Simulation summary

compound	system	method	remark	result
near-interface N dangling bond back-bonded to two Ga and one Al for SiO2 on polar Al0.25Ga0.75N faces	0.8 Å into the Al0.25Ga0.75N from interface 2, the N face, (000-1), of Al0.25Ga0.75N against SiO2, total charge 0, reaction: N-H + H′2 → N-H′ + HH′	HISS + transition-state theory with a kT/h prefactor	one path at one site in one model; not checked against measurements	log10 of the ZPE-corrected forward rate constant in s⁻¹ at 125 °C -17.4; log10 of the ZPE-corrected forward rate constant in s⁻¹ at 400 °C -4.8; log10(k_rev/s⁻¹) with zero-point energy correction at 125 °C -17.4; log10(k_rev/s⁻¹) with zero-point energy correction at 400 °C -4.8
SiO2 on Si0.75Ge0.25(001) pseudomorphic to Si	Si dangling bond (backed by two Si and one Ge, a centre of the Pb family) near the interface, 0.9 Å into the Si0.75Ge0.25 from interface 1, total charge 0, reaction: Si-H + NH3 → Si-NH2 + H2	r2SCAN + transition-state theory with a kT/h prefactor	one path at one site in one model; not checked against measurements	log10 of the ZPE-corrected forward rate constant in s⁻¹ at 125 °C -4.2; log10 of the ZPE-corrected forward rate constant in s⁻¹ at 400 °C 3.0; log10(k_rev/s⁻¹) with zero-point energy correction at 125 °C -4.4; log10(k_rev/s⁻¹) with zero-point energy correction at 400 °C 2.9
oxygen vacancy near the interface between nitrided SiO2 and the polar faces of 4H-SiC	0.4 Å into the amorphous SiO2 from interface 1, the Si face, (0001), of 4H-SiC against nitrided SiO2, total charge 0, reaction: Si-Si + HF → Si-F + H-Si	HISS + transition-state theory with a kT/h prefactor	one path at one site in one model; may include a change elsewhere in the stack; not checked against measurements	log10 of the ZPE-corrected forward rate constant in s⁻¹ at 125 °C 0.0; log10 of the ZPE-corrected forward rate constant in s⁻¹ at 400 °C 5.5; log10(k_rev/s⁻¹) with zero-point energy correction at 125 °C -20.0; log10(k_rev/s⁻¹) with zero-point energy correction at 400 °C -6.3
an O vacancy near the interface of SiO2 on the polar faces of GaN	3.0 Å into the amorphous SiO2 from interface 1, the Ga face, (0001), of GaN against SiO2, total charge 0, reaction: among the atoms of Si-Si + HF, a step that breaks Ga-F, Si-Si and O-H and forms Ga-H, Si-F and Si-F	HSE06 + transition-state theory with a kT/h prefactor	one path at one site in one model; a more direct path may be much lower; more than one step, with one saddle converged; not checked against measurements	log10 of the ZPE-corrected forward rate constant in s⁻¹ at 125 °C -3.5; log10 of the ZPE-corrected forward rate constant in s⁻¹ at 400 °C 3.5; log10(k_rev/s⁻¹) with zero-point energy correction at 125 °C -18.5; log10(k_rev/s⁻¹) with zero-point energy correction at 400 °C -5.4
Ge3≡Ge• dangling bond near the GeO2/Ge(001) interface	0.9 Å into the Ge from interface 1, total charge 0, reaction: Ge• + HCl → Ge-Cl + H	r2SCAN + transition-state theory with a kT/h prefactor	one path at one site in one model; an end point may not be fully relaxed; may include a change elsewhere in the stack; not checked against measurements	log10 of the ZPE-corrected forward rate constant in s⁻¹ at 125 °C -3.6; log10 of the ZPE-corrected forward rate constant in s⁻¹ at 400 °C 3.4; log10(k_rev/s⁻¹) with zero-point energy correction at 125 °C 9.8; log10(k_rev/s⁻¹) with zero-point energy correction at 400 °C 11.3
near-interface Si dangling bond with two Si neighbours and one O neighbour in Al:HfO2/SiO2/Si(001)	0.4 Å into the Si from interface 4, the lower (001) face of Si against SiO2, total charge 0, reaction: Si• + H2 → Si-H + H	r2SCAN+rVV10 + transition-state theory with a kT/h prefactor	one path at one site in one model; the released atom ends up bonded, not free; an end point may not be fully relaxed; more than one step, with one saddle converged; the path dips below its start; the reactants have a lower arrangement; the same calculation in HSE06 missed its lab check	log10 of the ZPE-corrected forward rate constant in s⁻¹ at 125 °C 5.1; log10 of the ZPE-corrected forward rate constant in s⁻¹ at 400 °C 8.5
ordinary bond between two As atoms in the near-interface region of Al2O3 on (001)-oriented, As-terminated GaAs	1.0 Å into the GaAs from interface 1, the upper As-terminated (001) face of GaAs against Al2O3, total charge 0, reaction: As-As + NH3 → As-NH2 + H-As	r2SCAN+rVV10 + transition-state theory with a kT/h prefactor	one path at one site in one model; not checked against measurements	log10 of the ZPE-corrected forward rate constant in s⁻¹ at 125 °C -10.1; log10 of the ZPE-corrected forward rate constant in s⁻¹ at 400 °C -0.4
a regular Si-O bond near the interface of monoclinic HfO2(001) on amorphous SiO2	0.6 Å into the amorphous SiO2 from interface 1, total charge 0, reaction: Si-O + NH3 → Si-NH2 + H-O	r2SCAN+rVV10 + transition-state theory with a kT/h prefactor	one path at one site in one model; the bonds that change differ from those named; more than one step, with one saddle converged; not checked against measurements	log10 of the ZPE-corrected forward rate constant in s⁻¹ at 125 °C -5.5; log10 of the ZPE-corrected forward rate constant in s⁻¹ at 400 °C 2.2; log10(k_rev/s⁻¹) with zero-point energy correction at 125 °C -1.8; log10(k_rev/s⁻¹) with zero-point energy correction at 400 °C 4.4